1. Pt₃Ga₃BC (space group Amm2, No. 38): DFT (PBE) V/N 15.5 Å3/atom
2. GaInN₂ (space group R-3m, No. 166), -3.6% isotropic strain within the (0001) plane: DFT (PBEsol) V/N 10.4 Å3/atom
3. Ga2AlAs2Bi (space group I-4m2): PBE+D3 V/N 26.2 Å3/atom
4. SrAl₂HfO₆ (space group P4/mmm, No. 123), pressurized to 10 GPa: DFT (PBEsol) V/N 9.5 Å3/atom
5. CdNiO₂ (space group R-3m, No. 166): PBE+U V/N 11.5 Å3/atom
6. WMoO6 (space group Amm2), at 4.5 GPa: MACE-MPA-0 (machine-learned potential) V/N 14.2 Å3/atom
7. Lu₂Ge₂O₅ (space group P-3m1, No. 164), pressurized to 8 GPa: DFT (PBE) V/N 13.2 Å3/atom
8. Al₂PSb (space group R3m, No. 160), -3% strain applied along the [0001] axis: revPBE V/N 25.2 Å3/atom